Computed values

[r2SCAN on r2SCAN+rVV10 geometries] a free-standing (010) film of 6 cation layers cut from polar orthorhombic (Pca21) HfO2, polar axis c, 2×1 cell, bare, doped with 1 Al for Hf and 1 interstitial H per 53 Å² cell, dopants in the second cation layer at the face with the higher vacuum level before doping (remark: not checked against measurements): solution energy (taking up corundum and H2O and giving off monoclinic HfO2) = -0.538 eV per Al, change on doping in the vacuum-level step (face with the higher vacuum level before doping minus face with the lower vacuum level before doping) = -0.35 eV